First-principles data

When SiH₂F₂ on Si-terminated h-MoSi₂(10-11) is calculated with detailed balance with unit sticking on rev-vdW-DF2 (remark: this method missed its lab check on binding energies), the common logarithm of the desorption rate coefficient k_des in s⁻¹ at 200 °C is 12.9, the common logarithm of the desorption rate coefficient k_des in s⁻¹ at 300 °C is 13.1 and the common logarithm of the desorption rate coefficient k_des in s⁻¹ at 400 °C is 13.3.
We ran detailed balance with unit sticking on RPBE//rev-vdW-DF2 on CH3NCH2 adsorbed on Mo(110) (remark: the same calculation in rev-vdW-DF2 missed its lab check on binding energies) and found that its common logarithm of the desorption rate coefficient k_des in s⁻¹ at 200 °C is 1.0, its common logarithm of the desorption rate coefficient k_des in s⁻¹ at 300 °C is 3.9 and its common logarithm of the desorption rate coefficient k_des in s⁻¹ at 400 °C is 5.9.
When the HCHO adsorbate on Ru(0001) is calculated with detailed balance with unit sticking on rev-vdW-DF2 (remark: this method missed its lab check on binding energies), the common logarithm of the desorption rate coefficient k_des in s⁻¹ at 200 °C is 3.1, the common logarithm of the desorption rate coefficient k_des in s⁻¹ at 300 °C is 5.5 and the common logarithm of the desorption rate coefficient k_des in s⁻¹ at 400 °C is 7.2.